Simulation summary

With PET-MAD-S 1.6+D3(BJ) (machine-learned potential), we obtain for ordered GaTe$_{0.5}$Se$_{0.5}$ [P6$_{3}$mc, hexagonal] (+3% biaxial strain in the (0001) plane, other dimensions held) an energy relative to the unstrained cell of 14.86 meV/atom and a mean in-plane stress, positive in tension of 2.759 GPa. With MACE-MPA-0 (machine-learned potential), we obtain for Mn$_{3}$Fe$_{3}$Sn$_{2}$ [P$\bar{6}$m2, hexagonal] (-1.5% biaxial strain in the (0001) plane) an energy relative to the unstrained cell of 4.306 meV/atom and a mean in-plane stress, positive in tension of -3.341 GPa. With DFT (PBEsol), we obtain for halite (NaCl) (+3% uniaxial strain along [111]) an energy relative to the unstrained cell of 1.629 meV/atom and a uniaxial stress, positive in tension of 0.985 GPa. Calculations on cubic LaAlO$_{3}$ [Pm$\bar{3}$m, cubic] (+1.5% biaxial strain in the (001) plane, other dimensions held) with PET-OMAD-S (machine-learned potential) yield an energy relative to the unstrained cell of 6.568 meV/atom and a mean in-plane stress, positive in tension of 6.304 GPa. Calculations on Ni$_{2}$Al [P$\bar{3}$m1, trigonal] (+1.5% uniaxial strain along [11-20]) with EAM (force field) yield an energy relative to the unstrained cell of 1.154 meV/atom and a uniaxial stress, positive in tension of 2.332 GPa. Calculations on ordered SrS$_{0.25}$Se$_{0.75}$ [R$\bar{3}$m, rhombohedral] (-0.5% uniaxial strain along [11-20]) with PET-OMat-S (machine-learned potential) yield an energy relative to the unstrained cell of 0.139 meV/atom and a uniaxial stress, positive in tension of -0.304 GPa. Calculations on Sr$_{2}$LaNbO$_{6}$ [Pmm2, orthorhombic] (-1.5% biaxial strain in the (001) plane) with DFT (PBEsol) yield an energy relative to the unstrained cell of 2.723 meV/atom and a mean in-plane stress, positive in tension of -1.732 GPa. Calculations on Ge$_{2}$SiN$_{4}$ [Cc, monoclinic] (+0.75% biaxial strain in the (001) plane) with DFT (PBEsol) (remark: doubtful) yield an energy relative to the unstrained cell of 1.682 meV/atom. With GFN1-xTB (tight binding), we obtain for zinc-blende InP (+2% uniaxial strain along [111]) an energy relative to the unstrained cell of 2.872 meV/atom and a uniaxial stress, positive in tension of 1.755 GPa. Calculations on La$_{3}$ScO$_{6}$ [R$\bar{3}$, rhombohedral] (-1% biaxial strain in the (11-20) plane) with PET-OMAD-S (machine-learned potential) yield an energy relative to the unstrained cell of 1.358 meV/atom and a mean in-plane stress, positive in tension of -1.381 GPa. With PET-OMAD-S (machine-learned potential), we obtain for α-LiH$_{2}$N [I$\bar{4}$, tetragonal] (+2.25% shear strain between [001] and [110]) an energy relative to the unstrained cell of 0.141 meV/atom and a shear stress of 0.298 GPa. With r2SCAN meta-GGA, we obtain for GeScSbSe$_{4}$ [I$\bar{4}$m2, tetragonal] (+1.2% uniaxial strain along [001]) an energy relative to the unstrained cell of 1.289 meV/atom and a uniaxial stress, positive in tension of 1.353 GPa. Calculations on Sc2TaVO8 [I-4] (+3% biaxial strain in the (001) plane, other dimensions held) with DFT (PBEsol) yield an energy relative to the unstrained cell of 25.00 meV/atom and a mean in-plane stress, positive in tension of 11.53 GPa. With PET-OMAD-S+D3(BJ) (machine-learned potential), we obtain for LaYO$_{3}$ [P3m1, trigonal] (+1% uniaxial strain along [11-20]) an energy relative to the unstrained cell of 0.486 meV/atom and a uniaxial stress, positive in tension of 1.184 GPa. With PET-OMat-S (machine-learned potential), we obtain for V3Se4 [C2/m] (-1% biaxial strain in the (001) plane) an energy relative to the unstrained cell of 1.681 meV/atom and a mean in-plane stress, positive in tension of -1.517 GPa. Calculations on L12 TaIr$_{3}$ [Pm$\bar{3}$m, cubic] (+2.25% biaxial strain in the (001) plane) with CHGNet 0.3.0 (machine-learned potential) yield an energy relative to the unstrained cell of 6.549 meV/atom and a mean in-plane stress, positive in tension of 2.889 GPa. With PET-OMat-S+D3(BJ) (machine-learned potential), we obtain for an atomically thin sheet of CaH$_{4}$ZnO$_{4}$ (+0.5% biaxial strain in its plane) an energy relative to the unstrained cell of 0.211 meV/atom and a mean in-plane stress, positive in tension of 0.341 N/m. With MEAM (force field), we obtain for MnFe$_{2}$Ni$_{3}$ [C2/m, monoclinic] (-0.5% biaxial strain in the (100) plane) an energy relative to the unstrained cell of 0.450 meV/atom and a mean in-plane stress, positive in tension of -1.251 GPa. Calculations on ordered Mo$_{0.25}$W$_{0.75}$S$_{2}$ [Imm2, orthorhombic] (+2.4% uniaxial strain along [001]) with PBE+D3(BJ) yield an energy relative to the unstrained cell of 6.810 meV/atom and a uniaxial stress, positive in tension of 5.263 GPa. With PET-OMat-S (machine-learned potential), we obtain for In$_{2}$GaAlSbAs$_{3}$ [Cm, monoclinic] (-4.5% uniaxial strain along [100]) an energy relative to the unstrained cell of 15.93 meV/atom and a uniaxial stress, positive in tension of -3.982 GPa. Calculations on alpha-TeO2 [P41212] (-3.6% uniaxial strain along [110]) with DFT (PBEsol) yield an energy relative to the unstrained cell of 8.388 meV/atom and a uniaxial stress, positive in tension of -5.091 GPa. Calculations on M'-YTaO4 [P2/c] (+2% biaxial strain in the (010) plane, other dimensions held) with DFT (PBE) yield an energy relative to the unstrained cell of 12.20 meV/atom and a mean in-plane stress, positive in tension of 7.428 GPa. With DFT-LDA, we obtain for wurtzite MgO [P63mc] (+1.6% uniaxial strain along [11-20], other dimensions held) an energy relative to the unstrained cell of 1.883 meV/atom and a uniaxial stress, positive in tension of 3.160 GPa. Calculations on ordered Sn$_{0.25}$Si$_{0.75}$ [P3m1, trigonal] (+0.8% biaxial strain in the (0001) plane) with r2SCAN meta-GGA yield an energy relative to the unstrained cell of 1.731 meV/atom and a mean in-plane stress, positive in tension of 1.445 GPa. With LAK, we obtain for Sr$_{2}$NCl [R$\bar{3}$m, rhombohedral] (-4.5% biaxial strain in the (0001) plane, other dimensions held) an energy relative to the unstrained cell of 47.15 meV/atom and a mean in-plane stress, positive in tension of -7.519 GPa. With DFT-LDA, we obtain for rock-salt SnTe (+2.4% uniaxial strain along [110]) an energy relative to the unstrained cell of 2.549 meV/atom and a uniaxial stress, positive in tension of 1.157 GPa. With EAM (force field), we obtain for TiCo$_{2}$Al [P4/mmm, tetragonal] (-4.5% uniaxial strain along [001], other dimensions held) (remark: doubtful: it relaxed to a cell whose proportions differ from the given one's by over 8%) an energy relative to the unstrained cell of 17.77 meV/atom and a uniaxial stress, positive in tension of -9.676 GPa. With DFT (PBE), we obtain for ordered AlAs$_{0.5}$Sb$_{0.5}$ [R3m, rhombohedral] (+2% uniaxial strain along [11-20]) an energy relative to the unstrained cell of 2.738 meV/atom and a uniaxial stress, positive in tension of 1.642 GPa. Calculations on WO$_{3}$ [Cmcm, orthorhombic] (+1.5% shear strain between [001] and [100]) with r2SCAN meta-GGA yield an energy relative to the unstrained cell of 0.674 meV/atom and a shear stress of 1.041 GPa. With EAM (force field), we obtain for Fe$_{2}$CoPd$_{3}$Ni$_{2}$ [Pmmm, orthorhombic] (+3% biaxial strain in the (100) plane) an energy relative to the unstrained cell of 5.926 meV/atom and a mean in-plane stress, positive in tension of 2.016 GPa. Calculations on Na$_{2}$Bi$_{2}$S$_{3}$Se [Imm2, orthorhombic] (+0.8% uniaxial strain along [001]) with DFT (PBE) yield an energy relative to the unstrained cell of 0.176 meV/atom and a uniaxial stress, positive in tension of 0.372 GPa. Calculations on Ir$_{2}$Pd [I4/mmm, tetragonal] (-2% uniaxial strain along [001]) with PET-OMAD-S (machine-learned potential) yield an energy relative to the unstrained cell of 5.477 meV/atom and a uniaxial stress, positive in tension of -6.179 GPa.